First-principles data

formula	case	theory	remark	surface stress f along the 6.69 Å cell axis (f > 0 for tension) [N/m]	surface stress perpendicular to the 6.69 Å cell edge (tensile positive) [N/m]	magnitude of the surface shear stress along the 6.69 Å cell edge [N/m]
free-standing (-111) slab of monoclinic (P21/c) HfO2 with 5 cation layers	with 4 H2O taken up on each face per 44 Å² cell	r2SCAN+rVV10	not checked against measurements	1.19	1.57	0.04